r2SCAN meta-GGA predicts that the Ti3Ru(010) surface in No. 63 (8.8 Å film) has a surface energy γ of 2.05 J/m^2.